V_O in α-beryllium monoxide (defect charge of +2) was studied in PBEsol (remark: a lower structure may have been missed; this charge state may not be the stable one), where its distance from the vacancy site to its 3 nearest Be neighbors equals 2.03 angstrom and its distance of the 4th nearest beryllium atom from the vacant lattice site equals 2.21 angstrom.